DFT results

We ran PBEsol on Zn substituting for Cd in CdSnAsSb (R3m) (1 in 7) and found that its density of states N(E) averaged over approximately E_F ± 0.4 eV is 0.115 states/eV per atom.